DFT results

We ran r2SCAN+rVV10 on monoclinic (P21/c) ZrO2 with Li on 6.25% of the cation sites and compensating vacancies on 4.69% of the O sites (stress-free, one quasi-random Zr30Li2O61 cell) and found that its mean net Bader charge of Li is 0.91 e, its mean net Bader charge of Zr is 2.67 e and its mean net Bader charge of O is -1.34 e.